We ran PBEsol on HSE06 geometries on Os on Zr's site in monoclinic ZrO2 (space group P21/c) (charge -3, spin 1/2, about C1 symmetry, nucleus: Zr with 7 O at 2.06 to 2.22 Å, 3.55 Å from the atom with the most spin) (remark: hardly checked against measurements for such a metal; this charge is never the stable one; the isotropic part is numerically unsure by about 3 MHz; the isotropic part lacks core polarization) and found that its ⁹¹Zr Fermi contact term A_iso is -6.99 MHz.